| Crystal | Space group | Functional | Result |
|---|---|---|---|
| K2PtAs2Se6 | P-3 | r²SCAN+rVV10 | K 3p orbital occupancy per atom 6.0; centre of gravity of the occupied K 3p states with respect to the top of the valence band -13.97 eV; Pt 5d orbital occupancy per atom 8.4; centre of gravity of the occupied Pt 5d states with respect to the top of the valence band -4.14 eV; As 4s orbital occupancy per atom 1.8; centre of gravity of the occupied As 4s states with respect to the top of the valence band -10.68 eV |
| La2Ir4InSb3 | P-4m2, no. 115 | r2SCAN | Sb 5p orbital occupancy per atom 3.3; centre of gravity of the occupied Sb 5p states with respect to the Fermi energy -4.46 eV |
| buetschliite-type K2Mn(SeO3)2 | - | r²SCAN+U | O 2p orbital occupancy per atom 5.0; centre of gravity of the occupied O 2p states with respect to the top of the valence band -3.54 eV |
| La3Ni8Zn3 | Immm | r2SCAN | Zn 3d orbital occupancy per atom 9.9; centre of gravity of the occupied Zn 3d states with respect to the Fermi energy -7.41 eV |
| Pd4CuIn3 | P4/mmm | r2SCAN | Pd 4d orbital occupancy per atom 9.4; centre of gravity of the occupied Pd 4d states with respect to the Fermi energy -3.26 eV; Cu 3d orbital occupancy per atom 9.8; centre of gravity of the occupied Cu 3d states with respect to the Fermi energy -2.34 eV; In 5s orbital occupancy per atom 1.0; centre of gravity of the occupied In 5s states with respect to the Fermi energy -6.82 eV |
| Cs2Mg(SeO4)2·6H2O | P21/c, no. 14 | r2SCAN | Cs 5p orbital occupancy per atom 6.0; centre of gravity of the occupied Cs 5p states with respect to the top of the valence band -5.49 eV; H 1s orbital occupancy per atom 0.4; centre of gravity of the occupied H 1s states with respect to the top of the valence band -6.41 eV; Se 4p orbital occupancy per atom 1.4; centre of gravity of the occupied Se 4p states with respect to the top of the valence band -4.68 eV |
| SrCa3Ag | P21/m, no. 11 | r2SCAN | Ag 4d orbital occupancy per atom 9.9; centre of gravity of the occupied Ag 4d states with respect to the Fermi energy -5.17 eV |
| C7H5O2I | P21, no. 4 | r²SCAN+rVV10 | I 5p orbital occupancy per atom 4.9; centre of gravity of the occupied I 5p states with respect to the top of the valence band -2.15 eV |
| TaSbO4 | Pnna, no. 52 | r2SCAN | Ta 5d orbital occupancy per atom 2.3; centre of gravity of the occupied Ta 5d states with respect to the top of the valence band -4.06 eV; Sb 5s orbital occupancy per atom 1.6; centre of gravity of the occupied Sb 5s states with respect to the top of the valence band -5.87 eV; Sb 5p orbital occupancy per atom 1.4; centre of gravity of the occupied Sb 5p states with respect to the top of the valence band -3.70 eV |
| Ag3PSe4 | I-42m, no. 121 | r²SCAN+rVV10 | Ag 4d orbital occupancy per atom 9.8; centre of gravity of the occupied Ag 4d states with respect to the top of the valence band -3.53 eV; P 3p orbital occupancy per atom 2.9; Se 4p orbital occupancy per atom 4.6; centre of gravity of the occupied Se 4p states with respect to the top of the valence band -3.12 eV |
| Sc6Zr3In | P21/m, no. 11 | r2SCAN | In 5p orbital occupancy per atom 2.7; centre of gravity of the occupied In 5p states with respect to the Fermi energy -2.09 eV |
| K2AgAsO4 | I-4, no. 82 | r2SCAN | K 3p orbital occupancy per atom 6.0; centre of gravity of the occupied K 3p states with respect to the top of the valence band -12.84 eV; Ag 4d orbital occupancy per atom 9.9; centre of gravity of the occupied Ag 4d states with respect to the top of the valence band -1.83 eV; As 4s orbital occupancy per atom 0.5; centre of gravity of the occupied As 4s states with respect to the top of the valence band -8.70 eV |